With r2SCAN+rVV10, we obtain for Se-doped monoclinic Hf0.5Zr0.5O2 (P21/c) with Se on 6.25% of anion sites (zero stress, one Hf16Zr16O60Se4 special quasirandom structure (SQS)) a monoclinic angle of 98.8 degrees and a volume per cation site of 35.71 Å³. Calculations on monoclinic (P21/c) HfO2 with Mg on 3.12% of the cation sites, compensating vacancies on 1.56% of the O sites and uncompensated vacancies on 3.12% of the O sites (stress-free, one quasi-random Hf31MgO61 cell) with r2SCAN+rVV10 yield a monoclinic angle of 99.2 degrees and a volume per cation site of 34.05 Å³. Calculations on Tb-doped monoclinic Hf0.5Zr0.5O2 (P21/c) with Tb on 18.8% of cation sites and charge-compensating vacancies on 4.69% of O sites (zero stress, one Hf13Zr13Tb6O61 special quasirandom structure (SQS)) with r2SCAN+rVV10 yield a monoclinic angle of 98.4 degrees and a volume per cation site of 35.79 Å³. With r2SCAN+rVV10, we obtain for Sr-W co-doped m-ZrO2 (P21/c), 6.25 cat% Sr and 6.25 cat% W (zero stress, one Zr28Sr2W2O64 special quasirandom structure (SQS)) a monoclinic angle of 98.8 degrees and a volume per cation site of 35.35 Å³. With r2SCAN+rVV10, we obtain for monoclinic (P21/c) Hf0.5Zr0.5O2 with Ca on 3.12% of the cation sites and Ta on 6.25% of the cation sites (stress-free, one quasi-random Zr15Hf14Ta2CaO64 cell) a monoclinic angle of 99.1 degrees and a volume per cation site of 34.58 Å³. With r2SCAN+rVV10, we obtain for monoclinic (P21/c) HfO2 with Tb on 18.8% of the cation sites and compensating vacancies on 4.69% of the O sites (stress-free, one quasi-random Hf26Tb6O61 cell) a monoclinic angle of 98.5 degrees and a volume per cation site of 35.45 Å³.